First-principles data

| compound | space group | case | method | remark | result |
|---|---|---|---|---|---|
| TiS | #187 | Re on the Ti site, 1 out of 18 | r²SCAN | - | substitutional energy 4.00 eV |
| CaInN | #129 | - | GGA-PBEsol | - | D(E) averaged from about 0.4 eV below to about 0.4 eV above EF 0.151 states/eV per atom |
| La3Pd2Ag | R-3c | neutral La vacancy, 24-atom cell | HSE | - | D(E) averaged from about 0.4 eV below to about 0.4 eV above EF 0.703 states/eV per atom |
| delafossite PtCoO2 | - | Be on the Pt site, 1 out of 7 | MS0 | - | D(E) averaged from about 0.4 eV below to about 0.4 eV above EF 0.101 states/eV per atom |
| La2Pt4AlGe3 | #115 | neutral Pt vacancy defect (site 1 of 3), simulation box of 30 atoms | HSEsol | - | D(E) averaged from about 0.4 eV below to about 0.4 eV above EF 0.410 states/eV per atom |
| V3Mo | #225 | (1 1 0) surface plane, film thickness 4.2 Å | r²SCAN | - | work function φ 4.66 eV |
| Sc4InAlN6 | Pmm2 | - | EV93 | - | calculated width of the largest electronic gap close to EF 0.817 eV; calculated gap between the highest occupied and lowest unoccupied levels 0.817 eV |
| Si-III | - | substitutional Nb, 1 out of 64 | DFT-LDA | doubtful: it includes the strain energy of another functional's geometry | substitutional energy 1.55 eV |
| Zr6MnIn2 | P-62m | - | HSE | - | calculated VBM–CBM gap 0.00 eV |
| Nb5WC2N4 | #156 | neutral C vacancy defect (next to 6 Nb), simulation box of 48 atoms | r²SCAN+D3(BJ)-ATM | - | D(E) averaged from about 0.4 eV below to about 0.4 eV above EF 0.245 states/eV per atom |
| PtCuZn3 | C2/c | (001) surface, 6.5 Å film | HISS | - | work function φ 4.70 eV |
| La2Pt3NiSi4 | P-4m2 | neutral Pt vacancy (4-fold site), 30-atom cell | HSE | - | D(E) averaged from about 0.4 eV below to about 0.4 eV above EF 0.380 states/eV per atom |
| half-Heusler TiPtGe | #216 | Fe on the Ti site, 1 out of 8 | HSE | doubtful: it includes the strain energy of another functional's geometry | substitutional energy 2.61 eV |
| Mg2NiCu | #225 | (1 1 0) surface plane, film thickness 8.7 Å | r²SCAN | - | work function φ 3.89 eV |
| WPt2Ni2 | #12 | neutral H in an interstitial position, relative to the pure elements, supercell of 30 atoms | AM05 | doubtful: it includes the strain energy of another functional's geometry | defect formation enthalpy ΔHf 0.08 eV |
| Ta4CS5 | #12 | (1 0 0) surface plane, film thickness 21.9 Å | MS1 | doubtful | work function φ 4.06 eV |
| WO3 | #113 | Co on the W site, 1 out of 8 | r²SCAN | - | total spin moment per cell 3 Bohr magnetons; maximum site-projected spin moment 0.918 Bohr magnetons |
| La3Ga3Ge | #44 | neutral Ge vacancy defect, relative to the pure elements, supercell of 35 atoms | r²SCAN | - | defect formation enthalpy ΔHf 2.52 eV |
| Mg3Cd3S5Se | #6 | neutral Mg vacancy defect (site 1 of 3), simulation box of 24 atoms | GGA-PBEsol | doubtful | total spin moment per cell 0.125 Bohr magnetons; maximum site-projected spin moment 0.029 Bohr magnetons |
| MoRuGe4 | #11 | (0 1 0) surface plane, film thickness 7.0 Å | rev-vdW-DF2 | - | calculated VBM–CBM gap 0.00 eV |
| Cd3ZnS3Se | Cm | In substituting for Zn, 1 in 4 | r²SCAN | - | substitutional energy 1.18 eV |
| LaZnAl | Pnma | (110) surface, 7.9 Å film | HISS | - | calculated VBM–CBM gap 0.00 eV |
| Mg4RhNi | #123 | (1 1 0) surface plane, film thickness 6.6 Å | r²SCAN | - | surface energy 1.32 J m⁻² |
| Au7Ag2In2 | C2/m | - | r²SCAN+SOC | - | D(E) averaged from about 0.4 eV below to about 0.4 eV above EF 0.286 states/eV per atom |